First-principles data

Crystal & Space group & System & measured & Theory & Shear modulus [GPa] & Modulus of elasticity [GPa] \\
\hline
TiVSb & Pnma & - & - & r²SCAN & 59 & 149 \\
CuVO$_{3}$ & Im$\bar{3}$ & - & - & r²SCAN & 111 & 288 \\
PrPtPb & F-43m & - & - & PBEsol & 8 & 22 \\
Ag$_{2}$MgSnTe$_{4}$ & I$\bar{4}$2m & - & - & r2SCAN+rVV10 & 12 & 33 \\
NiFeInO$_{4}$ & P2$_{1}$/m & - & - & r2SCAN+U & 57 & 153 \\
GdMoO$_{5}$ & P2$_{1}$/c & - & - & r²SCAN & 29 & 77 \\
Li$_{4}$Ni$_{3}$Sn$_{3}$Nb$_{2}$O$_{16}$ & Cm & - & - & r2SCAN+U & 67 & 173 \\
Nb$_{2}$SiC & P6$_{3}$/mmc & - & - & r²SCAN & 118 & 299 \\
Ba$_{6}$Ni$_{5}$O$_{15}$ & R32 & - & - & r2SCAN+U & 51 & 133 \\
Sc$_{2}$Be$_{2}$C$_{2}$S & P6$_{3}$/mmc & - & - & r²SCAN & 122 & 289 \\
LiRh2O4 & Fd-3m & - & - & PBEsol & 20 & 57 \\
MnIr$_{4}$AlB$_{2}$ & R$\bar{3}$m & - & - & r²SCAN & 139 & 354 \\
CaMgCo$_{2}$N$_{2}$ & P$\bar{4}$m2 & - & - & PBEsol & 64 & 165 \\
NaAgFe2S4 & Pc & - & - & r²SCAN & 11 & 30 \\
Ni2Pt3 & P-3m1 & - & - & r²SCAN & 84 & 225 \\
HgAuTe2 & C2/m & - & - & r2SCAN+rVV10 & 19 & 47 \\
Ti4Mn2O & Fd-3m & no spin & - & r²SCAN & 102 & 262 \\
Fe$_{3}$B$_{4}$ & Immm & - & - & r²SCAN & 163 & 405 \\
CuFe$_{3}$O$_{5}$ & P$\bar{6}$2m & - & - & r2SCAN+U & 19 & 53 \\
Co3Ge & P63/mmc & - & - & r²SCAN & 58 & 159 \\
FeCoIr$_{2}$ & I$\bar{4}$m2 & - & - & r²SCAN & 123 & 318 \\
ZnGaAsPo & P3m1 & - & - & r²SCAN & 29 & 73 \\
VCrMn$_{4}$Ge$_{2}$C$_{2}$ & Amm2 & - & - & r²SCAN & 83 & 210 \\
U$_{4}$Co$_{3}$Ni & Pmm2 & - & - & r²SCAN & 70 & 181 \\
ZnSn2VO6 & R3 & - & - & r2SCAN+U & 68 & 181 \\
LuTiO$_{3}$ & Pnma & - & - & r2SCAN+U & 75 & 199 \\
WMo$_{2}$C$_{3}$ & P$\bar{6}$2m & - & - & r²SCAN & 267.7 & 649 \\
perovskite SrCoO$_{3}$ & - & - & - & r²SCAN & 74 & 192 \\
Hf$_{8}$C$_{2}$N$_{3}$ & C2/m & - & - & r²SCAN & 111 & 282 \\
Fe3N & C2221 & - & Fe3N (ε, P6322): shear modulus 78 GPa, Young's modulus 203 GPa & r²SCAN & 75 & 197 \\
Mn$_{4}$CoGa$_{3}$ & Im$\bar{3}$m & - & - & r²SCAN & 55 & 142 \\
rock-salt CoO & Fm-3m & - & shear modulus 69.5 GPa (rock salt, single crystal, 295 K, Hill average from single-crystal constants, ultrasonic pulse), Young's modulus 186 GPa (cubic, polycrystal, 293 K) & r2SCAN+U & 80 & 210 \\